formula, space group, method, bandgap calculated with spin–orbit coupling (SOC) [eV]
AuScTe2, Amm2, r²SCAN+rVV10, 0.00
Y4PtTe2S, P2/m, HSE06, 0.00
Gd3Al4CmO12, Pm, HSE06, 5.60
SrAu4Zn6, P-6m2, r2SCAN, 0.00
InPu2F8, Cm, r2SCAN, 0.00
HfZrCTe, R3m, r2SCAN, 0.00
HfZrFeIr, F-43m, r2SCAN, 0.00
MgMnSbO6, P-31c, r²SCAN+U, 0.00